Computed values

rev-vdW-DF2 predicts that adsorbed C2H4 on β-phase Mo2N(001) with a mixed Mo–N termination (remark: this method missed its lab check) has an adsorption energy (negative if bound) of -1.53 eV and a formation energy (against CH4(g) and H2(g)) of 0.83 eV.